First-principles data

We ran r²SCAN+rVV10 on TlU2Se6 (space group Immm) and found that its sizes of spin moments (with spin-orbit coupling, U) is 1.80 μB.
When Sr2Rh3Bi4 (space group Fmmm) is calculated with r²SCAN+rVV10, the sizes of spin moments (with spin-orbit coupling, Rh) is 0.24 μB and the net spin moment (with spin-orbit coupling) is 0.76 μB per formula unit.
We ran r²SCAN+U on Li2SrPuBr8 (space group P-1) and found that its sizes of spin moments (with spin-orbit coupling, Pu) is 3.83 μB and its net spin moment (with spin-orbit coupling) is 3.86 μB per formula unit.
When Ca2NpHfN4 (space group P2/m) is calculated with r²SCAN, the sizes of spin moments (with spin-orbit coupling, Np) is 2.36 μB.
When Ir2Cu3 (space group R-3m) is calculated with r²SCAN, the sizes of spin moments (with spin-orbit coupling, Ir) is 0.21 μB.
We ran r²SCAN on MgNiIr2B (space group P4/mmm) and found that its sizes of spin moments (with spin-orbit coupling, Ni) is 0.58 μB, its sizes of spin moments (with spin-orbit coupling, Ir) is 0.18 μB and its net spin moment (with spin-orbit coupling) is 0.95 μB per formula unit.
We ran r²SCAN+rVV10 on Rb3CmBr6 (space group P21/c) and found that its sizes of spin moments (with spin-orbit coupling, Cm) is 6.58 μB and its net spin moment (with spin-orbit coupling) is 6.84 μB per formula unit.
When Na3BiCr2S6 (space group C2/m) is calculated with r²SCAN, the sizes of spin moments (with spin-orbit coupling, Cr) is 2.83 μB and the net spin moment (with spin-orbit coupling) is 5.99 μB per formula unit.
When TlAg3Cl2F6 (space group C2/m) is calculated with r²SCAN, the sizes of spin moments (with spin-orbit coupling, Cl) is 0.18 μB.
When Rb3La3NpO8 (space group R-3m) is calculated with r²SCAN+U, the sizes of spin moments (with spin-orbit coupling, Np) is 2.48 μB and the net spin moment (with spin-orbit coupling) is 2.86 μB per formula unit.
We ran r²SCAN+rVV10 on CsRbNpCl6 (space group P-31c) and found that its sizes of spin moments (with spin-orbit coupling, Np) is 2.71 μB and its net spin moment (with spin-orbit coupling) is 2.87 μB per formula unit.
We ran r²SCAN+U on RbK2PuI8 (space group P-1) and found that its sizes of spin moments (with spin-orbit coupling, Pu) is 4.27 μB and its net spin moment (with spin-orbit coupling) is 0.18 μB per formula unit.
We ran r²SCAN+rVV10 on SrLa2PuAs4 (space group P2/m) and found that its sizes of spin moments (with spin-orbit coupling, Pu) is 4.30 μB.
When MnPd5Au2 (space group Pbam) is calculated with r²SCAN, the sizes of spin moments (with spin-orbit coupling, Mn) is 4.25 μB.
We ran r²SCAN+rVV10 on CsLiPuCl5 (space group C2/c) and found that its sizes of spin moments (with spin-orbit coupling, Pu) is 4.55 μB and its net spin moment (with spin-orbit coupling) is 4.86 μB per formula unit.
We ran r²SCAN on KAg2PtF8 (space group P-1) and found that its sizes of spin moments (with spin-orbit coupling, Ag) is 0.28 μB.
We ran r²SCAN+rVV10 on Au2PuCl6 (space group C2/c) and found that its sizes of spin moments (with spin-orbit coupling, Pu) is 3.76 μB and its net spin moment (with spin-orbit coupling) is 4.01 μB per formula unit.
When SrMnHfN3 (space group P21/m) is calculated with r²SCAN, the sizes of spin moments (with spin-orbit coupling, Mn) is 2.54 μB.
We ran r²SCAN+rVV10 on Cs2ReI2Br4 (space group I4/mmm) and found that its sizes of spin moments (with spin-orbit coupling, Re) is 1.92 μB.
We ran r²SCAN on CsMnIO6 (space group P312) and found that its sizes of spin moments (with spin-orbit coupling, Mn) is 2.49 μB.
When quaternary Heusler MnCoNiSn is calculated with r²SCAN, the sizes of spin moments (with spin-orbit coupling, Mn) is 3.79 μB, the sizes of spin moments (with spin-orbit coupling, Co) is 1.59 μB, the sizes of spin moments (with spin-orbit coupling, Ni) is 0.65 μB and the net spin moment (with spin-orbit coupling) is 5.96 μB per formula unit.
When CoNpF6 (space group C2/m) is calculated with r²SCAN+U, the sizes of spin moments (with spin-orbit coupling, Co) is 2.64 μB and the sizes of spin moments (with spin-orbit coupling, Np) is 2.46 μB.
When NaAlNpO5 (space group C2/c) is calculated with r²SCAN, the sizes of spin moments (with spin-orbit coupling, Np) is 0.94 μB.
We ran r²SCAN+U on FeWO4 (ferrous tungstate) (space group Cmmm) and found that its sizes of spin moments (with spin-orbit coupling, Fe) is 4.00 μB and its sizes of spin moments (with spin-orbit coupling, W) is 0.45 μB.